First-principles data

Compound; Case; Functional; Remark; E_a,rev (from separately adsorbed products) [eV]
NH3* + Cl* → NH2* + HCl* on Mo(110) (8.9 Cl/nm² precoverage); surface cell area 1.12 nm²; optB88-vdW//rev-vdW-DF2; "the same calculation in rev-vdW-DF2 missed its lab check on clean surfaces' barriers; the barrier may be too high, as the path starts above the reactants' lowest state; the layer rearranges into a higher form than its reference, and a lower one may exist"; 0.56